Simulation summary

PBEsol predicts that Sr₃Zn₄Si₂ (No. 12) has an atomic volume of 23.2 Å³ per atom. HSE06 predicts that MnRh₅Cu₂ (No. 139) has a net spin moment of 0.42 μB/atom. PBEsol gives Pb₃Se₂Te (No. 157) a ΔE_f of -0.33 eV/atom. AK13 predicts that atokite (Pd₃Sn) (ε_biax = +3% in the (111) plane, all other strains zero) has a spectral reflectance at 589 nm of 67.28 %, a refractive index at 589 nm of 2.623, an extinction coefficient κ (λ = 589 nm) of 4.352, a refractive index at 193 nm of 1.187 and an extinction coefficient κ (λ = 193 nm) of 1.645. WC predicts that CuMoF6 (R-3) (remark: doubtful: it includes the strain energy of another functional's geometry) has a ΔE_f of -2.20 eV/atom. PBEsol gives CoPd₄In₃ (No. 10) (+1.6% biaxial strain parallel to (001)) an average DOS within approximately ±0.4 eV of the Fermi level of 0.627 states/eV per atom, a largest local magnetic moment (spin contribution) of 1.201 μ_B, an E(ε) − E(0) of 3.097 meV/atom and a mean in-plane stress σ_∥ (positive = tensile) of 1.964 GPa. HSE06 predicts that CoNiP (No. 129) (+1.5% biaxial strain parallel to (100)) has a calculated bandgap energy of 0.00 eV. CHGNet 0.3.0 (machine-learned potential) gives Sr₂Y₂O₅ (No. 123) a stiffness matrix element C44 of 25.11 GPa, a Voigt-Reuss-Hill Poisson ratio ν_VRH of 0.337, a longitudinal wave velocity of the polycrystalline aggregate of 5.706 km/s, a speed of sound (shear waves, polycrystal) of 2.832 km/s and a Debye temperature from elastic constants of 365.0 K. r2SCAN predicts that B₃Al₅As₃Sb₅ (No. 160) has an isotropic shear modulus μ (Hill approximation) of 42.01 GPa, an aggregate Young's modulus Y (VRH) of 105.3 GPa, a stiffness matrix element C11 of 122.2 GPa, a stiffness matrix element C12 of 42.79 GPa, a stiffness matrix element C13 of 35.93 GPa and a stiffness matrix element C33 of 169.6 GPa. r2SCAN+D3(BJ) predicts that C₂H₄N₂O₂ (No. 14) has a calculated lowest direct band-gap energy E_dir of 3.881 eV. TASK gives boron iodide (No. 176) (at p = 4 GPa) (remark: doubtful) a m_h* (harmonic average over directions) of 1.032 m0. LDA gives Zr₂SOH₂Br₂ (No. 6) an average electron effective mass of 1.50 m0.